Computed values

Calculations on an O atom (bonded to 3 In and 1 Ga at 2.03 to 2.18 Å) in amorphous indium-gallium oxide (1:1 In:Ga) (undefected host, quenched structure no. 4) with r2SCAN (remark: such values missed their lab check; a learned potential made the glass) yield a ¹⁷O QCC (C_Q) of 2.12 MHz and an asymmetry ηQ of the quadrupole coupling tensor of 0.69.